Simulation summary

Q: What does rev-vdW-DF2 give for an adlayer of atomic C on Hf/N-terminated HfN(100) (1.03 nm² cell) (remark: the surface itself rearranges; the program warned about an electronic state)?
A: The work function (7.8 per nm²) is 4.28 eV, the mean Bader charge per adsorbate (7.8 per nm²) is -0.85 e, the work function (9.7 per nm²) is 3.73 eV and the mean Bader charge per adsorbate (9.7 per nm²) is -0.82 e.

Task: estimate the rev-vdW-DF2//r²SCAN+rVV10 result for the reaction Al* + 3 F* + HCOOH(g) → Al vacancy + AlF2(HCOO)(g) + HF(g) at a top Al atom (originally bonded to 4 F and 2 O) on glassy AlOF (1.39 nm² cell of a rebuilt version of the surface) (remark: r2SCAN+rVV10 missed its lab check on which materials etch; one site of one small amorphous model).
Answer: overall reaction energy per atom removed 4.41 eV

Q: What does r²SCAN+rVV10 give for a 5-layer stack of BN in Ab Ca Ab Ca Ac stacking (sites lettered from the bottom, anions in capitals)?
A: The spacing between the facing atomic planes of layers 1 and 2 (from the bottom) is 3.275 Å, the spacing between the facing atomic planes of layers 2 and 3 (from the bottom) is 3.261 Å, the spacing between the facing atomic planes of layers 3 and 4 (from the bottom) is 3.261 Å and the spacing between the facing atomic planes of layers 4 and 5 (from the bottom) is 3.285 Å.

Q: What does r²SCAN+rVV10 give for coherently strained V on Ni(110) (2 ML)?
A: The work function is 3.98 eV, the shortest distance from the first layer to substrate Ni is 2.48 Å, the Bader charge per atom of the first layer is 0.44 e, the magnitude of the top layer's Hirshfeld spin moment per atom is 1.70 μB and the top layer's d-band centre relative to the Fermi level is 0.67 eV.

Task: estimate the HSE06 result for Nb on Ta's site in Ta3N5 [Cmcm] (on the 8f site with 6 N neighbours at a mean 2.09 Å, with the pure elements as reservoirs) (remark: a lower state may be missing; a hybrid suits this metal reservoir poorly; not checked against measurements).
Answer: formation energy with Fermi level in mid gap 0.52 eV, most stable charge with Fermi level in mid gap 0.00 e and formation energy with Fermi level at valence band top (charge 0) 0.52 eV

Q: What does optB88-vdW//rev-vdW-DF2 give for cyclo[CH2CH2CH2CH2CH]* → cyclo[CH2CH2CH2CHCH]* + H* on the Al-terminated (110) surface of Al3Ti (remark: the same calculation in rev-vdW-DF2 missed its lab check)?
A: The activation barrier from the adsorbed reactant is 1.11 eV.

Q: What does RPBE//PBE0-D3(BJ) give for the gas-phase reaction AlH(CH3)Br → Al(CH3)Br + H (remark: not checked against measurements)?
A: The reaction enthalpy at 298 K is 317.1 kJ/mol.

Q: What does r²SCAN+rVV10//rev-vdW-DF2 give for CH3C(O)NCH(ads) on Cu(111) (remark: the same calculation in rev-vdW-DF2 missed its lab check)?
A: The formation energy (against CH4(g), NH3(g), H2O(g) and H2(g)) is 4.80 eV.